First-principles data

a single Ge adatom on Pt(111)
functional: transition-state theory on RPBE with r2SCAN+rVV10's prefactor
remark: the same calculation in r2SCAN+rVV10 missed its lab check on barriers
hopping rate per path in the easiest direction at 25 °C: 3.4e+08 s⁻¹
hopping rate per path in the easiest direction at 100 °C: 2.1e+09 s⁻¹
hopping rate per path in the easiest direction at 250 °C: 1.6e+10 s⁻¹
hopping rate per path in the easiest direction at 400 °C: 5.1e+10 s⁻¹

isolated Sn adatom on Cu(100)
functional: transition-state theory on PBEsol with r2SCAN+rVV10's prefactor
remark: the same calculation in r2SCAN+rVV10 missed its lab check on barriers
hopping rate per path in the easiest direction at 25 °C: 10000 s⁻¹
hopping rate per path in the easiest direction at 100 °C: 490000 s⁻¹
hopping rate per path in the easiest direction at 250 °C: 4.1e+07 s⁻¹
hopping rate per path in the easiest direction at 400 °C: 4.7e+08 s⁻¹

a single V adatom on Rh(111)
functional: transition-state theory on r2SCAN+rVV10 with PBEsol's prefactor
remark: this method missed its lab check on barriers; the slab's magnetism may be an artefact
hopping rate per path in the easiest direction at 25 °C: 2.6e+06 s⁻¹
hopping rate per path in the easiest direction at 100 °C: 4.5e+07 s⁻¹
hopping rate per path in the easiest direction at 250 °C: 1.2e+09 s⁻¹
hopping rate per path in the easiest direction at 400 °C: 7e+09 s⁻¹

one Sb adatom on Si(111):Cl (one Cl on each surface Si)
functional: transition-state theory on PBEsol
remark: the same calculation in r2SCAN+rVV10 missed its lab check on barriers; a barrier under about 0.01 eV isn't resolved; the adatom is metastable, as it's lower once it enters or rearranges the surface; the prefactor is assumed, and may be tenfold off; only a scale, as the barrier is under 3 kT
hopping rate per path in the easiest direction at 25 °C: 4.7e+12 s⁻¹
hopping rate per path in the easiest direction at 100 °C: 6.3e+12 s⁻¹
hopping rate per path in the easiest direction at 250 °C: 9.3e+12 s⁻¹
hopping rate per path in the easiest direction at 400 °C: 1.2e+13 s⁻¹

Ti/W(110) (single adatom, 3% biaxial compression)
functional: transition-state theory on RPBE with r2SCAN+rVV10's prefactor
remark: not checked against measurements
hopping rate per path in the easiest direction at 25 °C: 110000 s⁻¹
hopping rate per path in the easiest direction at 100 °C: 3.4e+06 s⁻¹
hopping rate per path in the easiest direction at 250 °C: 1.8e+08 s⁻¹
hopping rate per path in the easiest direction at 400 °C: 1.6e+09 s⁻¹